Relaxed structures from a DFT study of C on As's site at the B core of the 30° Shockley partial in BAs (F-43m)

They can include metastable forms and reference structures, such as a clean host or a free molecule. Learned potentials proposed many of the starting structures, and made any amorphous part.

The defect in the perfect supercell (As287B288C, charge -1), relaxed in r2SCAN:
576
Lattice="17.5808 -16.5754 0 17.5808 16.5754 0 0 0 13.5337" pbc="T T T"
As 17.573 -14.509 -0.001
B 19.528 -13.815 -0.001
As 13.673 -11.746 -0.001
As 19.532 -11.742 -0.001
B 15.625 -11.053 0
B 21.486 -11.048 -0.001
As 9.767 -8.981 0
As 15.627 -8.98 0
As 21.49 -8.977 -0.001
B 11.721 -8.288 0
B 17.581 -8.288 0
B 23.443 -8.282 -0.001
As 11.721 -6.216 0
As 17.583 -6.216 0
B 7.812 -5.525 0
B 13.674 -5.524 0
B 19.536 -5.525 0
As 7.811 -3.453 0
As 13.675 -3.452 0
As 19.541 -3.454 0
B 3.899 -2.763 -0.001
B 9.766 -2.761 0
B 15.63 -2.761 0
As 3.902 -0.691 -0.001
As 9.766 -0.688 0
As 15.629 -0.688 0
As 21.496 -0.694 -0.001
B 5.857 0.002 0
B 11.72 0.004 0
B 17.584 0.001 0
As 5.859 2.075 -0.001
As 11.72 2.078 0
As 17.583 2.073 0
As 23.447 2.065 -0.001
B 7.813 2.769 -0.001
B 13.673 2.77 0
B 19.537 2.761 0
B 31.25 2.757 -0.001
As 7.816 4.844 -0.001
As 19.535 4.834 0
As 25.397 4.828 0
B 15.627 5.53 0
B 21.49 5.523 0
B 27.349 5.522 0
As 15.624 7.602 -0.001
As 21.488 7.595 0
B 17.578 8.289 0
B 23.441 8.285 0
As 17.574 10.361 -0.001
As 23.44 10.358 0
B 19.529 11.05 0
B 13.665 11.056 0.007
As 28.331 -3.458 1.618
B 16.6 -13.816 1.691
As 16.603 -11.743 1.691
As 22.464 -11.739 1.691
B 12.697 -11.054 1.691
B 18.556 -11.051 1.691
As 12.697 -8.981 1.691
As 18.559 -8.978 1.691
As 24.42 -8.973 1.69
B 8.791 -8.289 1.692
B 14.651 -8.289 1.691
B 20.513 -8.286 1.691
B 26.373 -8.278 1.69
As 8.79 -6.216 1.692
As 14.652 -6.216 1.692
As 20.516 -6.214 1.691
As 26.377 -6.207 1.685
B 10.743 -5.525 1.692
B 16.605 -5.524 1.692
B 22.471 -5.525 1.688
B 28.335 -5.519 1.69
As 4.878 -3.454 1.691
As 10.743 -3.452 1.692
As 16.608 -3.452 1.692
As 22.494 -3.455 1.678
B 6.833 -2.762 1.691
B 12.698 -2.76 1.692
B 18.563 -2.763 1.692
B 24.465 -2.769 1.664
B 30.275 -2.775 1.69
As 0.967 -0.693 1.689
As 6.834 -0.689 1.691
As 12.697 -0.687 1.692
As 18.562 -0.691 1.692
As 24.434 -0.702 1.683
As 30.272 -0.7 1.684
B 2.923 -0.002 1.69
B 8.788 0.004 1.691
B 14.652 0.004 1.692
B 20.518 -0.003 1.691
B 26.393 -0.043 1.664
B 32.223 -0.006 1.69
As 26.383 2.044 1.678
As 2.926 2.071 1.691
As 8.789 2.077 1.691
As 14.65 2.077 1.691
As 20.515 2.069 1.691
As 32.227 2.066 1.69
B 4.88 2.764 1.691
B 10.743 2.771 1.691
B 16.605 2.765 1.692
B 22.47 2.758 1.691
B 28.327 2.756 1.688
As 10.742 4.845 1.689
As 16.604 4.837 1.691
As 22.467 4.83 1.692
As 28.325 4.828 1.691
B 6.837 5.53 1.691
B 12.693 5.545 1.685
B 18.558 5.525 1.692
B 24.421 5.52 1.692
As 12.688 7.625 1.679
As 18.556 7.598 1.691
As 24.419 7.593 1.692
B 14.648 8.294 1.691
B 20.51 8.287 1.692
As 14.645 10.363 1.689
As 20.508 10.359 1.691
B 22.462 11.049 1.692
B 16.596 11.05 1.691
As 16.574 13.121 1.679
B 18.537 13.81 1.685
B 27.358 -2.77 3.349
As 17.577 -14.506 3.383
B 19.531 -13.813 3.383
As 13.673 -11.744 3.383
As 19.533 -11.741 3.383
B 15.627 -11.052 3.383
B 21.487 -11.049 3.383
As 9.767 -8.982 3.383
As 15.628 -8.979 3.383
As 21.49 -8.977 3.383
B 11.721 -8.289 3.383
B 17.582 -8.287 3.383
B 23.443 -8.285 3.383
As 11.721 -6.216 3.383
As 17.584 -6.215 3.383
As 23.447 -6.214 3.382
B 7.812 -5.525 3.383
B 13.674 -5.524 3.384
B 19.539 -5.525 3.383
B 25.402 -5.525 3.379
As 7.81 -3.453 3.384
As 13.676 -3.452 3.384
As 19.549 -3.453 3.38
As 25.408 -3.454 3.375
As 31.248 -3.454 3.381
B 3.898 -2.763 3.381
B 9.765 -2.761 3.383
B 15.631 -2.76 3.384
B 21.509 -2.766 3.376
As 3.901 -0.691 3.382
As 9.765 -0.688 3.383
As 15.63 -0.688 3.384
As 21.499 -0.695 3.381
As 27.353 -0.703 3.375
As 33.202 -0.694 3.382
B 5.856 0.001 3.383
B 11.72 0.004 3.383
B 17.585 0 3.384
B 23.454 -0.009 3.378
B 29.303 -0.007 3.379
B 35.155 -0.002 3.383
As 5.858 2.073 3.383
As 11.719 2.078 3.383
As 17.583 2.073 3.384
As 23.449 2.063 3.381
As 29.302 2.065 3.382
B 25.405 2.744 3.376
B 7.812 2.766 3.383
B 13.672 2.771 3.381
B 19.538 2.761 3.384
B 31.254 2.759 3.383
As 7.813 4.839 3.383
As 13.67 4.846 3.38
As 19.535 4.833 3.384
As 25.4 4.821 3.38
B 9.766 5.532 3.383
B 15.627 5.529 3.383
B 21.49 5.522 3.384
B 27.35 5.521 3.383
As 9.767 7.604 3.382
As 15.624 7.6 3.382
As 21.488 7.595 3.384
B 11.72 8.296 3.383
B 17.578 8.289 3.383
B 23.442 8.284 3.384
As 11.719 10.365 3.381
As 17.576 10.361 3.382
As 23.439 10.358 3.384
B 19.53 11.05 3.383
B 13.673 11.05 3.384
As 19.522 13.121 3.379
B 15.619 13.809 3.383
B 16.601 -13.815 5.075
As 16.603 -11.742 5.075
As 22.464 -11.739 5.075
B 12.697 -11.053 5.075
B 18.557 -11.05 5.075
As 12.698 -8.98 5.075
As 18.559 -8.978 5.075
As 24.419 -8.975 5.075
B 8.791 -8.29 5.075
B 14.651 -8.288 5.075
B 20.513 -8.287 5.075
As 8.789 -6.217 5.075
As 14.652 -6.215 5.075
As 20.516 -6.215 5.075
As 26.375 -6.212 5.075
B 10.743 -5.525 5.075
B 16.607 -5.524 5.075
B 22.471 -5.526 5.075
B 28.329 -5.525 5.075
As 4.875 -3.454 5.075
As 10.743 -3.452 5.075
As 16.612 -3.452 5.075
As 22.478 -3.454 5.075
As 28.328 -3.456 5.075
B 6.831 -2.762 5.075
B 12.697 -2.76 5.075
B 18.571 -2.763 5.075
B 24.433 -2.767 5.075
B 30.279 -2.768 5.075
As 0.971 -0.692 5.075
As 6.833 -0.689 5.075
As 12.697 -0.687 5.075
As 18.565 -0.691 5.075
As 24.427 -0.697 5.075
As 30.276 -0.696 5.075
B 2.925 -0.001 5.075
B 8.788 0.003 5.075
B 14.651 0.005 5.075
B 20.521 -0.005 5.075
B 26.381 -0.013 5.075
B 32.228 -0.004 5.075
As 2.927 2.072 5.075
As 8.789 2.075 5.075
As 14.649 2.08 5.075
As 20.517 2.068 5.075
As 26.377 2.059 5.075
As 32.229 2.068 5.075
B 4.881 2.764 5.075
B 10.742 2.768 5.075
B 16.605 2.765 5.075
B 22.472 2.755 5.075
B 28.328 2.756 5.075
As 10.743 4.84 5.075
As 16.603 4.837 5.075
As 22.468 4.828 5.075
As 28.326 4.829 5.075
B 6.836 5.528 5.075
B 12.696 5.532 5.075
B 18.558 5.525 5.075
B 24.423 5.513 5.075
As 12.695 7.603 5.075
As 18.555 7.598 5.075
As 24.42 7.589 5.075
B 8.792 8.292 5.075
B 14.65 8.29 5.075
B 20.51 8.287 5.075
As 14.648 10.361 5.075
As 20.507 10.36 5.075
B 16.601 11.05 5.075
B 22.461 11.049 5.075
As 16.598 13.121 5.075
B 18.55 13.811 5.075
As 17.577 -14.506 6.767
B 19.531 -13.813 6.767
As 13.673 -11.744 6.767
As 19.533 -11.741 6.767
B 15.627 -11.052 6.767
B 21.487 -11.049 6.767
As 9.767 -8.982 6.767
As 15.628 -8.979 6.767
As 21.49 -8.977 6.767
B 11.721 -8.289 6.767
B 17.582 -8.287 6.767
B 23.443 -8.285 6.768
As 11.721 -6.216 6.767
As 17.584 -6.215 6.767
As 23.447 -6.214 6.769
B 7.812 -5.525 6.767
B 13.674 -5.524 6.767
B 19.539 -5.525 6.768
B 25.401 -5.525 6.771
As 7.81 -3.453 6.767
As 13.676 -3.452 6.766
As 19.548 -3.453 6.77
As 25.408 -3.454 6.775
As 31.249 -3.454 6.769
B 3.898 -2.763 6.769
B 9.765 -2.761 6.767
B 15.631 -2.76 6.766
B 21.509 -2.766 6.774
B 27.358 -2.77 6.802
As 3.901 -0.691 6.768
As 9.765 -0.688 6.767
As 15.63 -0.688 6.766
As 21.499 -0.695 6.769
As 27.353 -0.703 6.775
As 33.202 -0.694 6.768
B 5.856 0.001 6.767
B 11.72 0.004 6.767
B 17.585 0 6.766
B 23.454 -0.009 6.772
B 29.303 -0.007 6.771
B 35.155 -0.002 6.768
As 5.858 2.073 6.767
As 11.719 2.078 6.768
As 17.583 2.073 6.766
As 23.449 2.063 6.769
As 29.302 2.065 6.769
B 25.405 2.743 6.774
B 7.812 2.766 6.767
B 13.672 2.771 6.769
B 19.538 2.761 6.766
B 31.254 2.759 6.768
As 7.813 4.839 6.767
As 13.67 4.846 6.771
As 19.535 4.833 6.766
As 25.4 4.821 6.77
B 9.766 5.532 6.768
B 15.627 5.529 6.768
B 21.49 5.522 6.766
B 27.35 5.521 6.767
As 9.767 7.604 6.769
As 15.624 7.6 6.768
As 21.488 7.595 6.766
B 11.72 8.296 6.768
B 17.578 8.289 6.768
B 23.442 8.284 6.766
As 11.719 10.365 6.769
As 17.576 10.361 6.768
As 23.439 10.358 6.766
B 19.53 11.05 6.768
B 13.673 11.05 6.766
As 19.522 13.121 6.771
B 15.619 13.809 6.767
B 16.6 -13.816 8.459
As 16.603 -11.743 8.459
As 22.464 -11.739 8.459
B 12.697 -11.054 8.459
B 18.556 -11.051 8.459
As 12.697 -8.981 8.459
As 18.559 -8.978 8.459
As 24.42 -8.973 8.46
B 8.791 -8.289 8.458
B 14.651 -8.289 8.459
B 20.513 -8.286 8.46
B 26.373 -8.278 8.461
As 8.79 -6.216 8.458
As 14.652 -6.216 8.458
As 20.516 -6.214 8.459
As 26.377 -6.207 8.466
B 10.743 -5.525 8.458
B 16.605 -5.524 8.458
B 22.471 -5.525 8.462
B 28.335 -5.519 8.461
As 4.878 -3.454 8.459
As 10.743 -3.452 8.458
As 16.608 -3.452 8.458
As 22.494 -3.455 8.472
As 28.331 -3.458 8.533
B 6.833 -2.762 8.459
B 12.698 -2.76 8.458
B 18.563 -2.763 8.459
B 24.465 -2.769 8.486
B 30.276 -2.775 8.46
As 0.967 -0.693 8.461
As 6.834 -0.689 8.459
As 12.697 -0.687 8.458
As 18.562 -0.691 8.459
As 24.434 -0.702 8.467
As 30.272 -0.7 8.466
B 2.923 -0.002 8.46
B 8.788 0.004 8.459
B 14.652 0.004 8.459
B 20.517 -0.003 8.459
B 26.393 -0.043 8.487
B 32.223 -0.006 8.461
As 26.383 2.044 8.472
As 2.926 2.071 8.459
As 8.789 2.077 8.459
As 14.65 2.077 8.459
As 20.515 2.069 8.459
As 32.227 2.066 8.46
B 4.88 2.764 8.459
B 10.743 2.771 8.46
B 16.605 2.765 8.459
B 22.47 2.758 8.459
B 28.327 2.756 8.462
As 10.742 4.845 8.461
As 16.604 4.837 8.459
As 22.467 4.83 8.459
As 28.325 4.828 8.459
B 6.837 5.53 8.459
B 12.692 5.545 8.465
B 18.558 5.525 8.459
B 24.421 5.52 8.459
As 12.688 7.625 8.471
As 18.556 7.598 8.459
As 24.419 7.593 8.458
B 14.648 8.294 8.46
B 20.51 8.287 8.459
As 14.645 10.364 8.461
As 20.508 10.359 8.459
B 22.462 11.049 8.459
B 16.596 11.05 8.46
As 16.574 13.121 8.471
B 18.537 13.81 8.465
As 19.541 -3.454 10.15
As 25.397 4.828 10.15
B 13.665 11.056 10.144
As 17.573 -14.509 10.152
B 19.528 -13.815 10.151
As 13.673 -11.746 10.151
As 19.532 -11.742 10.151
B 15.625 -11.053 10.151
B 21.486 -11.048 10.151
As 9.767 -8.981 10.15
As 15.627 -8.98 10.15
As 21.49 -8.977 10.151
B 11.721 -8.288 10.15
B 17.581 -8.288 10.15
B 23.443 -8.282 10.152
As 11.721 -6.216 10.15
As 17.583 -6.216 10.15
As 23.447 -6.213 10.152
B 7.812 -5.525 10.15
B 13.674 -5.524 10.15
B 19.536 -5.525 10.15
B 25.394 -5.519 10.16
As 7.811 -3.453 10.15
As 13.675 -3.452 10.15
As 25.465 -3.458 10.195
As 31.178 -3.458 10.185
B 3.899 -2.763 10.151
B 9.766 -2.761 10.15
B 15.63 -2.761 10.15
B 21.496 -2.766 10.152
As 27.376 -0.757 10.196
As 3.902 -0.691 10.151
As 9.766 -0.688 10.15
As 15.629 -0.688 10.15
As 21.496 -0.694 10.151
As 33.191 -0.701 10.155
B 5.857 0.002 10.151
B 11.72 0.004 10.15
B 17.584 0.001 10.15
B 23.45 -0.007 10.154
B 29.296 -0.003 10.16
B 35.148 -0.006 10.152
As 5.859 2.075 10.151
As 11.72 2.077 10.151
As 17.583 2.073 10.15
As 23.447 2.066 10.151
As 29.3 2.064 10.152
B 7.813 2.769 10.151
B 13.673 2.77 10.151
B 19.537 2.761 10.15
B 25.401 2.755 10.152
B 31.25 2.757 10.152
As 7.816 4.844 10.151
As 13.671 4.845 10.152
As 19.535 4.834 10.15
B 9.768 5.54 10.152
B 15.627 5.53 10.151
B 21.49 5.523 10.15
B 27.349 5.522 10.15
As 9.77 7.617 10.155
As 15.624 7.602 10.151
As 21.488 7.595 10.15
B 11.708 8.338 10.171
B 17.578 8.289 10.151
B 23.441 8.285 10.15
As 11.699 10.433 10.186
As 17.574 10.361 10.151
As 23.44 10.358 10.15
B 19.529 11.05 10.151
As 19.524 13.122 10.152
B 15.576 13.807 10.171
B 27.514 -2.881 10.435
B 16.589 -13.827 11.842
As 16.597 -11.75 11.842
As 22.469 -11.732 11.842
B 12.697 -11.052 11.842
B 18.552 -11.055 11.842
As 12.697 -8.98 11.842
As 18.556 -8.981 11.842
As 24.434 -8.952 11.842
B 8.791 -8.289 11.842
B 14.651 -8.288 11.842
B 20.51 -8.288 11.842
B 26.395 -8.239 11.842
As 8.79 -6.216 11.842
As 14.652 -6.215 11.842
As 20.513 -6.216 11.842
As 26.413 -6.143 11.842
B 10.743 -5.524 11.842
B 16.605 -5.525 11.842
B 22.466 -5.526 11.842
B 28.325 -5.174 11.842
As 4.879 -3.454 11.842
As 10.743 -3.452 11.842
As 16.608 -3.452 11.842
As 22.473 -3.455 11.842
C 28.325 -3.454 11.842
B 29.947 -2.881 11.842
B 6.833 -2.762 11.842
B 12.698 -2.76 11.842
B 18.563 -2.763 11.842
B 24.425 -2.775 11.842
As 30.224 -0.755 11.842
As 0.968 -0.693 11.842
As 6.834 -0.689 11.842
As 12.697 -0.687 11.842
As 18.562 -0.691 11.842
As 24.431 -0.7 11.842
B 2.924 0 11.842
B 8.789 0.004 11.842
B 14.651 0.004 11.842
B 20.517 -0.002 11.842
B 26.385 -0.003 11.842
B 32.193 -0.04 11.842
As 32.212 2.047 11.842
As 2.928 2.073 11.842
As 8.79 2.077 11.842
As 14.65 2.077 11.842
As 20.515 2.07 11.842
As 26.375 2.063 11.842
B 4.883 2.768 11.842
B 10.743 2.77 11.842
B 16.605 2.765 11.842
B 22.469 2.758 11.842
B 28.325 2.76 11.842
As 10.743 4.844 11.842
As 16.604 4.837 11.842
As 22.467 4.831 11.842
As 28.325 4.831 11.842
B 6.844 5.543 11.842
B 12.694 5.54 11.842
B 18.558 5.525 11.842
B 24.421 5.52 11.842
As 12.69 7.617 11.842
As 18.556 7.598 11.842
As 24.419 7.593 11.842
B 14.647 8.297 11.842
B 20.51 8.287 11.842
As 14.639 10.368 11.842
As 20.508 10.359 11.842
B 22.462 11.049 11.842
B 16.594 11.051 11.842
As 16.583 13.122 11.842
B 18.543 13.811 11.842
B 27.514 -2.881 13.249
As 23.448 -6.212 13.532
B 25.395 -5.52 13.524
As 25.465 -3.458 13.489
As 31.178 -3.458 13.498
B 21.496 -2.766 13.532
As 27.376 -0.756 13.489
As 33.191 -0.701 13.529
B 23.45 -0.007 13.53
B 29.296 -0.003 13.524
B 35.148 -0.006 13.532
As 29.3 2.064 13.532
B 25.401 2.755 13.532
As 13.671 4.845 13.532
B 9.768 5.54 13.532
As 9.77 7.617 13.529
B 11.708 8.337 13.514
As 11.699 10.433 13.498
As 19.524 13.122 13.532
B 15.576 13.807 13.514
